DFT results

| formula | system | method | remark | ²H quadrupole coupling constant C_Q [MHz] | EFG asymmetry parameter η |
|---|---|---|---|---|---|
| amorphous InGaZnO_x (In/Ga/Zn molar ratio 4/1/1) | H atom (of a hydroxyl; nearest O at 1.023 and 1.56 Å; its O has Ga at 1.98 Å (which has 4 O), Zn at 2.05 Å (4 O), In at 2.23 Å (6 O)) at interstitial H (charge +1; as a hydroxyl; nearest metals Zn at 2.4 Å, Ga at 2.5 Å, In at 2.6 Å, In at 2.8 Å and In at 2.9 Å) | LAK on r2SCAN geometries | such values missed their lab check, which had only other elements; a learned potential made the glass | 0.139 | 0.08 |
| amorphous gallium zinc oxide with an atomic Ga:Zn ratio of 5:1 | H atom (neighbours Ga at 1.56 Å (which has 3 O), Zn at 2.11 Å (4 O); nearest O at 2.54 and 2.69 Å) at an O vacancy holding one H (charge +1; as H on metal; the missing O was bonded to 2 Ga and 1 Zn; nearest metals Ga at 1.6 Å, Zn at 2.3 Å, Ga at 2.8 Å, Ga at 2.8 Å and Ga at 3.2 Å) | LAK on r2SCAN geometries | such values missed their lab check, which had only other elements; a learned potential made the glass | 0.081 | 0.11 |
| amorphous In-Ga oxide (In:Ga = 3:1) | H atom (of a hydroxyl; nearest O at 1.027 and 1.47 Å; its O has In at 2.23 Å (which has 6 O), In at 2.24 Å (5 O), In at 2.35 Å (6 O)) at interstitial H (charge -1; as a hydroxyl; nearest metals In at 2.3 Å, In at 2.4 Å, In at 2.7 Å, In at 2.9 Å and In at 2.9 Å) | r²SCAN | such values missed their lab check, which had only other elements; a learned potential made the glass; metals trap two of the electrons, and in HSE06 such forms are almost never as stable as charge +1 | 0.134 | 0.15 |
| amorphous indium gallium oxide with an atomic In:Ga ratio of 1:1 | H atom (neighbours Ga at 1.58 Å (which has 3 O), In at 2.22 Å (5 O); nearest O at 2.78 and 2.81 Å) at an O vacancy holding two H (charge +2; as one H on metal and a hydroxyl; the missing O was bonded to 2 In and 1 Ga; nearest metals Ga at 1.8 Å, In at 2.3 Å, In at 2.9 Å, In at 3.7 Å and Ga at 3.7 Å) | HSE06 on r2SCAN geometries | such values missed their lab check, which had only other elements; a learned potential made the glass | 0.077 | 0.15 |